Computed values

Task: estimate the HSE06 on r²SCAN+rVV10 geometries result for wz-GaN:Li,Zr with 12.5% Li and 25% Zr as percentages of all cation sites (0 GPa, one Ga₃₀Zr₁₂Li₆N₄₈ quasirandom supercell, lowest of the unconstrained ferroelectric switching paths found, 48 formula units).
Answer: theoretical electronic band gap (at the transition state) 2.8 eV

Q: What does HSE06 give for tetragonal (P42/nmc) Hf₀.₅Zr₀.₅O₂ co-doped with 9.38 at.% Y and 9.38 at.% V (cation basis) (relaxed lattice parameters and positions (zero stress), one Hf₁₃Zr₁₃Y₃V₃O₆₄ SQS, no configurational averaging) (remark: not checked against measurements; the tetragonal cell is distorted, and is tetragonal only on average)?
A: The theoretical electronic band gap (counting any defect levels) is 3.9 eV.